Computed values

Within HSE06+D3(BJ), a freestanding sheet of RuI₃ (P3̄1m, trigonal) (1-layer-thick film) (remark: doubtful) is found to have a calculated E_gap of 1.08 eV.